Calculated properties

monoclinic hafnium(IV) oxide (P21/c, no. 14), H_i-F_O, on O bonded to 3 Hf at 2.08 Å on average, magnetization 1 μB per cell at charge +1 and 0 μB per cell at charge 0, not the lowest-energy form at charge 0 | HSE06 hybrid DFT (remark: one charge is never the lowest (negative U); a lower electronic state was found; such barriers missed their lab check, and real ones can be far lower) | classical activation energy for electron capture at charge +1, from the CC diagram 0.04 eV | Marcus electron-capture barrier, q = +1 0.05 eV